DFT results

* isolated neutral Mg–Si atom pair, lowest-energy state found, classical scattering from the repulsive branch, as a function of c.m. collision energy: scalar-relativistic Hartree-Fock (remark: not checked against measurements) momentum-transfer cross section (at 100 eV) 2.57 Å², momentum-transfer cross section (at 300 eV) 1.38 Å², momentum-transfer cross section (at 1000 eV) 0.607 Å², momentum-transfer cross section (at 3000 eV) 0.238 Å²
* an isolated pair of neutral B and Si atoms, lowest electronic state found, classical scattering by the repulsive part of the potential, by centre-of-mass energy: scalar-relativistic r²SCAN (remark: not checked against measurements) momentum-transfer cross section (at 100 eV) 1.72 Å², momentum-transfer cross section (at 300 eV) 0.833 Å², momentum-transfer cross section (at 1000 eV) 0.335 Å², momentum-transfer cross section (at 3000 eV) 0.113 Å²
* isolated neutral Pd–Ba atom pair, lowest-energy state found, classical scattering from the repulsive branch, as a function of c.m. collision energy: scalar-relativistic LDA (remark: not checked against measurements) momentum-transfer cross section (at 100 eV) 5.15 Å², momentum-transfer cross section (at 300 eV) 3.47 Å², momentum-transfer cross section (at 1000 eV) 2.01 Å², momentum-transfer cross section (at 3000 eV) 1.09 Å²
* isolated neutral I–Ba atom pair, lowest-energy state found, classical scattering from the repulsive branch, as a function of c.m. collision energy: scalar-relativistic MP2 (remark: not checked against measurements) momentum-transfer cross section (at 100 eV) 6.84 Å², momentum-transfer cross section (at 300 eV) 4.13 Å²
* isolated neutral Co–Br atom pair, lowest-energy state found, classical scattering from the repulsive branch, as a function of c.m. collision energy: scalar-relativistic Hartree-Fock (remark: not checked against measurements) momentum-transfer cross section (at 100 eV) 3.82 Å², momentum-transfer cross section (at 300 eV) 2.36 Å², momentum-transfer cross section (at 1000 eV) 1.28 Å², momentum-transfer cross section (at 3000 eV) 0.648 Å²
* an isolated pair of neutral N and Xe atoms, lowest electronic state found, classical scattering by the repulsive part of the potential, by centre-of-mass energy: scalar-relativistic LDA (remark: not checked against measurements) momentum-transfer cross section (at 100 eV) 3.16 Å², momentum-transfer cross section (at 300 eV) 1.83 Å², momentum-transfer cross section (at 1000 eV) 0.868 Å², momentum-transfer cross section (at 3000 eV) 0.386 Å²
* isolated neutral Cl–Sb atom pair, lowest-energy state found, classical scattering from the repulsive branch, as a function of c.m. collision energy: scalar-relativistic ωB97M-V (remark: not checked against measurements) momentum-transfer cross section (at 100 eV) 4.49 Å², momentum-transfer cross section (at 300 eV) 2.65 Å², momentum-transfer cross section (at 1000 eV) 1.37 Å², momentum-transfer cross section (at 3000 eV) 0.660 Å²
* an isolated pair of neutral I and Ta atoms, lowest electronic state found, classical scattering by the repulsive part of the potential, by centre-of-mass energy: scalar-relativistic MP2 (remark: not checked against measurements; less sure, as one determinant describes the pair poorly) momentum-transfer cross section (at 100 eV) 5.81 Å², momentum-transfer cross section (at 300 eV) 3.71 Å², momentum-transfer cross section (at 1000 eV) 2.11 Å²
* isolated neutral O–Pb atom pair, lowest-energy state found, classical scattering from the repulsive branch, as a function of c.m. collision energy: scalar-relativistic LDA (remark: not checked against measurements) momentum-transfer cross section (at 100 eV) 3.29 Å², momentum-transfer cross section (at 300 eV) 2.00 Å², momentum-transfer cross section (at 1000 eV) 1.03 Å², momentum-transfer cross section (at 3000 eV) 0.494 Å²
* an isolated pair of neutral Y and W atoms, lowest electronic state found, classical scattering by the repulsive part of the potential, by centre-of-mass energy: scalar-relativistic PBE0 (remark: not checked against measurements) momentum-transfer cross section (at 100 eV) 4.89 Å², momentum-transfer cross section (at 300 eV) 3.23 Å², momentum-transfer cross section (at 1000 eV) 1.86 Å², momentum-transfer cross section (at 3000 eV) 1.03 Å²
* isolated neutral Fe–Ge atom pair, lowest-energy state found, classical scattering from the repulsive branch, as a function of c.m. collision energy: scalar-relativistic MP2 (remark: not checked against measurements; less sure, as one determinant describes the pair poorly; far from CCSD(T), as second order isn't enough) momentum-transfer cross section (at 100 eV) 3.55 Å², momentum-transfer cross section (at 300 eV) 2.25 Å²
* isolated neutral Be–Zr atom pair, lowest-energy state found, classical scattering from the repulsive branch, as a function of c.m. collision energy: scalar-relativistic LDA (remark: not checked against measurements) momentum-transfer cross section (at 100 eV) 2.22 Å², momentum-transfer cross section (at 300 eV) 1.20 Å², momentum-transfer cross section (at 1000 eV) 0.524 Å², momentum-transfer cross section (at 3000 eV) 0.208 Å²
* isolated neutral S–Co atom pair, lowest-energy state found, classical scattering from the repulsive branch, as a function of c.m. collision energy: scalar-relativistic CCSD(T) (remark: not checked against measurements) momentum-transfer cross section (at 100 eV) 2.86 Å², momentum-transfer cross section (at 300 eV) 1.76 Å², momentum-transfer cross section (at 1000 eV) 0.910 Å²
* isolated neutral Te–Ta atom pair, lowest-energy state found, classical scattering from the repulsive branch, as a function of c.m. collision energy: scalar-relativistic LDA (remark: not checked against measurements) momentum-transfer cross section (at 100 eV) 5.64 Å², momentum-transfer cross section (at 300 eV) 3.65 Å², momentum-transfer cross section (at 1000 eV) 2.08 Å², momentum-transfer cross section (at 3000 eV) 1.17 Å²
* isolated neutral Kr–I atom pair, lowest-energy state found, classical scattering from the repulsive branch, as a function of c.m. collision energy: scalar-relativistic MP2 (remark: not checked against measurements) momentum-transfer cross section (at 100 eV) 5.67 Å², momentum-transfer cross section (at 300 eV) 3.43 Å², momentum-transfer cross section (at 1000 eV) 1.85 Å², momentum-transfer cross section (at 3000 eV) 0.966 Å²
* an isolated pair of neutral V and Bi atoms, lowest electronic state found, classical scattering by the repulsive part of the potential, by centre-of-mass energy: scalar-relativistic CCSD(T) (remark: not checked against measurements; less sure, as one determinant describes the pair poorly) momentum-transfer cross section (at 100 eV) 5.04 Å², momentum-transfer cross section (at 300 eV) 3.10 Å², momentum-transfer cross section (at 1000 eV) 1.66 Å², momentum-transfer cross section (at 3000 eV) 0.891 Å²
* isolated neutral K–Zr atom pair, lowest-energy state found, classical scattering from the repulsive branch, as a function of c.m. collision energy: scalar-relativistic CCSD(T) (remark: not checked against measurements) momentum-transfer cross section (at 100 eV) 4.32 Å², momentum-transfer cross section (at 300 eV) 2.54 Å², momentum-transfer cross section (at 1000 eV) 1.27 Å²
* isolated neutral He–Os atom pair, lowest-energy state found, classical scattering from the repulsive branch, as a function of c.m. collision energy: scalar-relativistic r²SCAN (remark: not checked against measurements) momentum-transfer cross section (at 100 eV) 1.68 Å², momentum-transfer cross section (at 300 eV) 0.905 Å², momentum-transfer cross section (at 1000 eV) 0.395 Å², momentum-transfer cross section (at 3000 eV) 0.159 Å²
* isolated neutral N–W atom pair, lowest-energy state found, classical scattering from the repulsive branch, as a function of c.m. collision energy: scalar-relativistic MP2 (remark: not checked against measurements) momentum-transfer cross section (at 100 eV) 2.62 Å²
* isolated neutral Ti–Se atom pair, lowest-energy state found, classical scattering from the repulsive branch, as a function of c.m. collision energy: scalar-relativistic LDA (remark: not checked against measurements) momentum-transfer cross section (at 100 eV) 3.82 Å², momentum-transfer cross section (at 300 eV) 2.33 Å², momentum-transfer cross section (at 1000 eV) 1.17 Å², momentum-transfer cross section (at 3000 eV) 0.583 Å²
* isolated neutral N–Cd atom pair, lowest-energy state found, classical scattering from the repulsive branch, as a function of c.m. collision energy: scalar-relativistic MP2 (remark: not checked against measurements) momentum-transfer cross section (at 100 eV) 2.74 Å², momentum-transfer cross section (at 300 eV) 1.59 Å², momentum-transfer cross section (at 1000 eV) 0.799 Å², momentum-transfer cross section (at 3000 eV) 0.357 Å²
* isolated neutral Sb–Au atom pair, lowest-energy state found, classical scattering from the repulsive branch, as a function of c.m. collision energy: scalar-relativistic PBE0 (remark: not checked against measurements) momentum-transfer cross section (at 100 eV) 5.77 Å², momentum-transfer cross section (at 300 eV) 3.85 Å², momentum-transfer cross section (at 1000 eV) 2.22 Å², momentum-transfer cross section (at 3000 eV) 1.25 Å²
* isolated neutral Rb–Os atom pair, lowest-energy state found, classical scattering from the repulsive branch, as a function of c.m. collision energy: scalar-relativistic r²SCAN (remark: not checked against measurements) momentum-transfer cross section (at 100 eV) 4.98 Å², momentum-transfer cross section (at 300 eV) 3.26 Å², momentum-transfer cross section (at 1000 eV) 1.86 Å², momentum-transfer cross section (at 3000 eV) 1.03 Å²
* isolated neutral Cs–Ta atom pair, lowest-energy state found, classical scattering from the repulsive branch, as a function of c.m. collision energy: scalar-relativistic ωB97M-V (remark: not checked against measurements) momentum-transfer cross section (at 100 eV) 5.98 Å², momentum-transfer cross section (at 300 eV) 3.81 Å², momentum-transfer cross section (at 1000 eV) 2.15 Å², momentum-transfer cross section (at 3000 eV) 1.21 Å²
* isolated neutral S–Ga atom pair, lowest-energy state found, classical scattering from the repulsive branch, as a function of c.m. collision energy: scalar-relativistic Hartree-Fock (remark: not checked against measurements) momentum-transfer cross section (at 100 eV) 3.26 Å², momentum-transfer cross section (at 300 eV) 1.89 Å², momentum-transfer cross section (at 1000 eV) 0.983 Å², momentum-transfer cross section (at 3000 eV) 0.464 Å²
* isolated neutral Cs–W atom pair, lowest-energy state found, classical scattering from the repulsive branch, as a function of c.m. collision energy: scalar-relativistic LDA (remark: not checked against measurements) momentum-transfer cross section (at 100 eV) 5.83 Å², momentum-transfer cross section (at 300 eV) 3.77 Å², momentum-transfer cross section (at 1000 eV) 2.16 Å², momentum-transfer cross section (at 3000 eV) 1.22 Å²
* isolated neutral Mg–La atom pair, lowest-energy state found, classical scattering from the repulsive branch, as a function of c.m. collision energy: scalar-relativistic MP2 (remark: not checked against measurements; less sure, as one determinant describes the pair poorly) momentum-transfer cross section (at 100 eV) 4.36 Å², momentum-transfer cross section (at 300 eV) 2.37 Å², momentum-transfer cross section (at 1000 eV) 1.18 Å², momentum-transfer cross section (at 3000 eV) 0.557 Å²
* isolated neutral Zn–Ru atom pair, lowest-energy state found, classical scattering from the repulsive branch, as a function of c.m. collision energy: scalar-relativistic r²SCAN (remark: not checked against measurements) momentum-transfer cross section (at 100 eV) 4.10 Å², momentum-transfer cross section (at 300 eV) 2.57 Å², momentum-transfer cross section (at 1000 eV) 1.42 Å², momentum-transfer cross section (at 3000 eV) 0.778 Å²
* isolated neutral Ag–Pt atom pair, lowest-energy state found, classical scattering from the repulsive branch, as a function of c.m. collision energy: scalar-relativistic Hartree-Fock (remark: not checked against measurements) momentum-transfer cross section (at 100 eV) 5.52 Å², momentum-transfer cross section (at 300 eV) 3.57 Å², momentum-transfer cross section (at 1000 eV) 2.08 Å², momentum-transfer cross section (at 3000 eV) 1.18 Å²
* isolated neutral Fe–Ag atom pair, lowest-energy state found, classical scattering from the repulsive branch, as a function of c.m. collision energy: scalar-relativistic CCSD(T) (remark: not checked against measurements; less sure, as one determinant describes the pair poorly) momentum-transfer cross section (at 100 eV) 4.10 Å², momentum-transfer cross section (at 300 eV) 2.52 Å², momentum-transfer cross section (at 1000 eV) 1.39 Å², momentum-transfer cross section (at 3000 eV) 0.755 Å²
* isolated neutral Pd–Tl atom pair, lowest-energy state found, classical scattering from the repulsive branch, as a function of c.m. collision energy: scalar-relativistic MP2 (remark: not checked against measurements) momentum-transfer cross section (at 100 eV) 5.71 Å², momentum-transfer cross section (at 300 eV) 3.75 Å²
* isolated neutral K–Xe atom pair, lowest-energy state found, classical scattering from the repulsive branch, as a function of c.m. collision energy: scalar-relativistic LDA (remark: not checked against measurements) momentum-transfer cross section (at 100 eV) 5.25 Å², momentum-transfer cross section (at 300 eV) 3.00 Å², momentum-transfer cross section (at 1000 eV) 1.46 Å², momentum-transfer cross section (at 3000 eV) 0.714 Å²